We ran r²SCAN+rVV10 on the reaction O-Hf(C5H5)(NMe2)2* + O3 → O-Hf(C5H5)(NMe2)(NMeCH2-OOOH)* (oxidant's insertion; following O-H* + HfCp(NMe2)3 → O-Hf(C5H5)(NMe2)2* + HNMe2; the grafted Hf is bonded to one O of the surface) on hydroxylated (101) surface of α-cristobalite SiO2, 4.9 OH nm⁻², all single silanols (lateral cell area of 1.63 nm²) (remark: not checked against measurements; a barrierless path may exist; a higher saddle may lie on the way; a lower path may exist; an electron probably moves on adsorption; one determinant describes ozone poorly; the surface has already gained unpaired spins) and found that its energy barrier measured from the adsorbed state is 0.50 eV and its overall kinetic barrier (largest cumulative energy climb between any state and a later one) is 0.50 eV.
When Si–O bond cleavage in Si(OSiH3)2(OH)-OH (a cluster model of SiO2) by HF together with H3O⁺ in aqueous solution (with 3 extra water molecules treated explicitly, 1 mol L⁻¹ preassembled etchant, via an associative pathway) is calculated with DLPNO-CCSD(T)/CBS//B3LYP-D4 plus ωB97M-V/SMD solvation (remark: this method missed its lab check; in ωB97M-V/SMD it lies below a neighboring minimum, so is no barrier from that side), the Gibbs free energy of the second transition state (H transfer) relative to the separated reactants at 25 °C is 48.4 kJ/mol, the relative Gibbs energy of the third transition state (hydrogen transfer, 25 °C, separated reactants = 0) is 39.5 kJ/mol and the Gibbs free energy of the fourth transition state (H transfer) relative to the separated reactants at 25 °C is 38.1 kJ/mol.
We ran ωB97M-V/SMD//B3LYP-D4 on the cleavage of the Ge–Si bond by aqueous HF2⁻ in the GeF3-SiH3 cluster model of SiGe (3 extra explicit H2O, [etchant] = 1 M, associative pathway) (remark: this method missed its lab check; the change with temperature is unreliable; ωB97M-V's barriers for Ge and SiGe are far above those from measured etch rates) and found that its Gibbs energy of activation at 80 °C taken as the largest increase from the reactants or any preceding minimum is 143.6 kJ/mol and its log10 of the Eyring rate constant per bond (s⁻¹) at 80 °C and 1 M etchant is -8.4.
We ran r²SCAN+rVV10 on the reaction N-H* + Si2Cl6 → N-Si(SiCl3)Cl2* + HCl (first ligand exchange; SiCl3 = trichlorosilyl) on Si(100)-2×1 surface with one NH2 and one H per dimer and all NH2 groups aligned on one side of the row (lateral cell size 1.18 nm²) and found that its ΔE_ZPE for the forward barrier from the adsorbed state is -0.10 eV, its zero-point energy correction to the transition-state energy relative to the separated reactants is -0.01 eV, its zero-point correction to the adsorption energy of the unreacted molecule is 0.10 eV and its zero-point vibrational energy (ZPVE) correction to the energy of reaction, from separated reactants to separated products is -0.10 eV.
We ran B2GP-PLYP-D3(BJ)//ωB97X-D3(BJ) on the gas-phase dissociative electron attachment e⁻ + Mo(allyl)2 → Mo(allyl) + allyl⁻ (remark: not checked against measurements; a ground state's spin is unsure) and found that its 0 K thermochemical limit for the reaction is 2.87 eV.
We ran HSE06 on r²SCAN geometries on a Zn atom (bonded to 4 O at 1.94 to 2.00 Å) in amorphous indium gallium zinc oxide with an atomic ratio of In:Ga:Zn = 1:1:4 (pristine, quenched model 1) (remark: such values missed their lab check; a learned potential made the glass) and found that its ⁶⁷Zn quadrupolar coupling constant C_Q is 10.6 MHz.
We ran HISS on a substitutional Ga impurity at the Hf site (Ga_Hf) in ZrHfO4 (Pc, monoclinic) (net magnetization 2 μB (q = +1), 1 μB (q = 0), metastable geometry for q = +1) (remark: the same atoms are lower as another defect; such values missed their lab check) and found that its vertical luminescence energy for conduction-band electron capture, initial defect charge +1 is 4.09 eV.
We ran r²SCAN-D4//ωB97X-D3(BJ) on TiI4 + SiF2 → Ti(SiF2I)I3 (insertion, gas phase) (remark: the same calculation in ωB97M-V missed its lab check on activation energies) and found that its enthalpy of activation at 298 K (singlet pathway, from separated reactants) is -8.8 kJ/mol.
We ran PBE0-D3(BJ)//ωB97X-D3(BJ) on gaseous B(AsH3) (name: (arsine)boron) (remark: not checked against measurements) and found that its IE_v is 7.04 eV, its IE_ad is 6.93 eV, its electron affinity (vertical) is 0.52 eV, its AEA (anion consists of loosely bound fragments) is 0.94 eV and its anion vertical detachment energy (anion consists of loosely bound fragments) is 1.17 eV.
When the gas-phase electron-impact dissociative ionization VOBr + e⁻ → O⁺ + VBr + 2e⁻ is calculated with PBE0-D3(BJ)//ωB97X-D3(BJ) (remark: not checked against measurements), the 0 K thermochemical limit for the reaction is 20.03 eV.
When F/AlN(10-10) (atomic adsorption, surface precovered with one OH per top Al and one H per top N) (adsorbate loading of 1.08 per nm²) is calculated with rev-vdW-DF2//r²SCAN+rVV10 (remark: not checked against measurements; the surface is metastable, as it has a lower form; a bond of the surface opens), the adsorption energy E_ads (negative = exothermic) is -2.28 eV and the adsorption energy using one-half the total energy of free F2 as the zero is -1.10 eV.
When an unsupported (111) film with a thickness of 1.86 nm, made of NiSi2 (Fm-3m, cubic) (atomic layers: 18, termination: Si on Ni (both faces), unrelaxed first interlayer spacing: 0.78 Å, temperature: 300 K, current direction: [1-21]) is calculated with r2SCAN (remark: not checked against measurements), the width-normalised ballistic conductance for a chemical potential shift of -0.2 eV is 10.1 G₀/nm, the width-normalised ballistic conductance for a chemical potential shift of -0.1 eV is 11.5 G₀/nm, the width-normalised ballistic conductance for a chemical potential shift of +0.1 eV is 12.1 G₀/nm and the width-normalised ballistic conductance for a chemical potential shift of +0.2 eV is 13.2 G₀/nm.
We ran r2SCAN on a silicon vacancy close to the Si(110)/SiO2 interface (1.0 Å into the Si from interface 1, at a site bonded to 1 O + 3 Si, Fermi level at the VBM of Si, against Si) (remark: one site in one model; includes a wider rearrangement of the stack; not checked against measurements) and found that its formation energy for a defect charge of +1 is 2.08 eV, its formation energy for a defect charge of 0 is 2.06 eV, its formation energy for a defect charge of -1 is 2.85 eV and its formation energy for a defect charge of -2 is 4.03 eV.
When the reaction Rh(cod)(Cp)* + O* → Rh(cyclo[CCHCHCHCH])(cod)* + OH* on Rh(111) precovered with 5.1 O per nm² (1.57 nm² cell, cod: 1,5-cyclooctadiene) is calculated with RPBE//rev-vdW-DF2 (remark: the barrier may be too high, as the path starts above the reactants' lowest state; a lower path, on which other bonds change too, may exist), the activation energy Ea (reference: reactants adsorbed separately) is 1.14 eV.
When CCF3(a) → CCF2(a) + F(a) on the Ir(111) facet is calculated with harmonic transition-state theory on r²SCAN+rVV10//rev-vdW-DF2 (remark: the same calculation in rev-vdW-DF2 missed its lab check on barriers), the log10 kf(200 °C) in s⁻¹ is 0.5, the log10 kf(300 °C) in s⁻¹ is 2.7, the log10 kf(400 °C) in s⁻¹ is 4.2 and the log10 of the reverse reaction rate per site in s⁻¹ at unit coverages and 300 °C is 6.0.
We ran HSE06 + one-dimensional multiphonon theory on Pt on a lattice site (Pt_Ge) in Ge (net spin moment: 1 μB for charge -1, 0 μB for charge -2) (remark: the spin is unsure; the carrier changes its orbital on the way; such values missed their lab check badly, and real capture can be far faster) and found that its electron capture cross section by direct multiphonon emission at 300 K for the defect in charge state -1 is 1.2e-16 cm², its electron capture cross section by direct multiphonon emission at 150 K for the defect in charge state -1 is 1.1e-16 cm², its electron capture cross section by direct multiphonon emission at 450 K for the defect in charge state -1 is 1.1e-16 cm², its electron capture coefficient Cn at 300 K by direct multiphonon capture, initial charge state -1 is 3e-09 cm³/s and its local Arrhenius activation energy of the electron-capture cross-section σn at about 300 K, trap charge -1 before capture is 0.00 eV.
When a C atom (in CHO2; bonded to H and 2 O) of reacted HCOOH (split into CHO2 (on In and Zn) and H (on O)) on bare amorphous InGaZnO4 (coverage 0.86 per nm²) is calculated with r²SCAN+rVV10 (remark: one small patch, and a learned potential made the glass; other products may be lower), the r(C-H) is 1.10 Å, the distance from C to its nearest bonded O neighbour is 1.25 Å, the maximum bond distance r_max(C–O) is 1.26 Å and the vertical distance above the highest heavy atom of the adsorbate-free surface is 0.7 Å.
When the (-111) surface of monoclinic ZrO2, bare at first, then loaded with 1.5 HBr per nm² (A = 1.33 nm² per surface cell) is calculated with HSE06//r²SCAN+rVV10, the valence band maximum of the slab relative to vacuum is -7.53 eV and the LUMO energy of the slab with respect to the vacuum level is -2.67 eV.
We ran r2SCAN on La2TeI2 (R-3m, rhombohedral) (remark: without dispersion, so weakly bound layers or chains may lie too far apart) and found that its hexagonal lattice constant a is 4.559 Å and its lattice parameter c (hexagonal setting) is 33.669 Å.
When Si3Ge (P-4m2) with Sb on 6.25% of the Ge sites (7.5×10²⁰ cm⁻³) (ordered alloy, periodic array of neutral dopants, at the undoped r2SCAN lattice, no spin-orbit coupling) is calculated with TASK on r²SCAN geometries (remark: the same calculation in HSE06 missed its lab check), the theoretical energy gap change due to doping, between the band edges of host character is -0.100 eV.
When breithauptite (NiSb) is calculated with RPBE, the a-axis length is 4.009 Å and the c-axis length is 5.205 Å. Experiment gives it a = 3.942, c = 5.155 Å (NiAs type).
We ran rev-vdW-DF2//r²SCAN+rVV10 on a full inhibitor layer of HCOOH (bound by HCOOH → CHO2* + ½ H2) on bare tungsten(110) (1.48 nm² supercell, coverage of 7.4 molecules/nm²) (remark: r2SCAN+rVV10 missed its lab check on layers' densities and losses; its electronic state is in doubt; the full layer is bonded otherwise than a lone molecule) and found that its layer-averaged reaction energy per molecule is -2.01 eV and its reaction energy for refilling the vacancy left by the most weakly bound molecule is -1.12 eV.
We ran r²SCAN+rVV10 on a Cl atom (bonded to 3 Ta of the surface; Cl-surface Ta 2.52 to 2.72 Å) of reacted AlCl3 (split into Al (on Ta) and 3 × Cl (on Ta)) on clean (110) surface of tantalum (coverage = 0.81/nm2) (remark: other products may be lower) and found that its vertical distance above the highest heavy atom of the adsorbate-free surface is 1.8 Å.
When Ge-doped polar orthorhombic (Pca2_1) ZrO2 with Ge on 3.12% of the cation sites and uncompensated vacancies on 3.12% of the O sites (zero pressure, one Zr31GeO62 SQS) is calculated with LDA (remark: not checked against measurements), the K_VRH is 204 GPa and the VRH shear modulus is 100 GPa.